crystal; case; theory; remark; result
α-cristobalite SiO2(101) with 4.9 single silanols per nm²; "reaction O-MoCl4* + H2O + H2O → O-MoCl3(OH)* + HCl + H2O (co-reactant's ligand exchange; following O-H* + MoCl5 → O-MoCl4* + HCl; the grafted Mo is bonded to one O of the surface), 1.63 nm² cell"; HSE06-D3(BJ)//r2SCAN+rVV10; "r2SCAN+rVV10 missed its lab check on barriers; the saddle may be that of another motion"; "E_a (relative to an intermediate) 0.93 eV; transition-state energy relative to the separated reactants -0.58 eV; reverse activation energy from an intermediate 0.53 eV; overall activation energy, largest rise from any state to a later one, with desorption included 1.66 eV"
amorphous form of InGaZnO4; "Zn atom (bonded to 4 O; 3.99 Å from the defect) at an O vacancy (charge +2; the missing O was bonded to 1 Ga and 2 Zn; nearest metals Zn at 2.0 Å, Zn at 2.0 Å, Ga at 2.6 Å, Ga at 2.9 Å and In at 3.7 Å)"; LAK on r2SCAN geometries; "such values missed their lab check; a learned potential made the glass; includes a lasting rearrangement of the glass"; ⁶⁷Zn quadrupole coupling constant (C_Q) -16.8 MHz
amorphous HfO2 with 6.7 OH per nm²; "tetrakis(dimethylamido)hafnium adsorbed on a full inhibitor layer of chlorotrimethylsilane (bound by SiMe3Cl + H* → SiC3H9* + HCl; 2.5 per nm²), less one molecule per cell,, 1.19 nm² cell"; r2SCAN+rVV10; "not checked against measurements; one patch of a glass that a learned potential made"; molecular ΔE_ads (negative for binding) -1.07 eV
ring-opening step cyclo[C(C)CCCHCHCH]* -> CCCHCHCHCC* on the Ru(10-15) surface; -; optB88-vdW//rev-vdW-DF2; the same calculation in rev-vdW-DF2 missed its lab check; intrinsic activation energy of the surface step, from the adsorbed reactant 0.93 eV
thermal ALD of Mo on Mo(321) using MoCl5 and Si2H6; doses: 10 Pa for 2 s then 100 Pa for 10 s, with 5 s purges; a mean-field microkinetic model on r2SCAN+rVV10//rev-vdW-DF2 (worse than guessing on published processes); "this model missed its lab check; every site acts as a step edge in the model; some by-products' volatility is assumed"; "onset temperature of the ALD window in a scan from 50 to 400 °C 250 °C; top of the ALD temperature window over a 50 to 400 °C sweep 400 °C"